DFT results

We ran r2SCAN on the (001) surface of CaNiIn2 (Cmcm) (ending in In over CaNi) and found that its surface energy γ is 1.2 J/m².